* amorphous In-Ga-Zn oxide (In:Ga:Zn = 1:3:2), 96 O atoms, defect-free, quenched sample 8: r²SCAN (remark: not checked against measurements; a learned potential made the glass) initial-state O 1s XPS shift (std. dev. over atoms) 0.35 eV, initial-state min(E_B) − ⟨E_B⟩ for O 1s -0.99 eV, maximum initial-state O 1s binding-energy shift relative to the mean over these atoms 1.01 eV
* a-In–Ga–Zn–O with cation ratio In:Ga:Zn = 1:2:1, 99 O atoms, pristine, quenched model 5: r²SCAN (remark: not checked against measurements; a learned potential made the glass) initial-state O 1s XPS shift (std. dev. over atoms) 0.39 eV, initial-state min(E_B) − ⟨E_B⟩ for O 1s -0.92 eV, maximum initial-state O 1s binding-energy shift relative to the mean over these atoms 1.03 eV
* amorphous In-Zn oxide (In:Zn = 5:1), 102 O atoms, defect-free, quenched sample 4: r²SCAN (remark: not checked against measurements; a learned potential made the glass) initial-state O 1s XPS shift (std. dev. over atoms) 0.32 eV, initial-state min(E_B) − ⟨E_B⟩ for O 1s -0.75 eV, maximum initial-state O 1s binding-energy shift relative to the mean over these atoms 0.88 eV